## otherwise H-saturated Ge(110) surface, those unreacted Ge-H bonds that were held in place (9 per cell) around the step PH3(g) → PH2* + H* (at two bonded surface atoms (bare Ge and bare Ge)), A_cell = 1.4 nm²
finite-field PBEsol results
remark: not checked against measurements; another conformer than in r2SCAN+rVV10; each bond is taken as a local mode
total IR int. of their str. modes (before step, out-of-plane E-field): 133 km/mol

## O₂ as a molecular interstitial in an amorphous oxide with cation composition Ga:Zn = 1:2, mean across sites adjacent to voids
DFT (r2SCAN) results
remark: a learned potential made the glass; not checked against measurements, and a related check on crystals missed
correlation energy U: 0.03 eV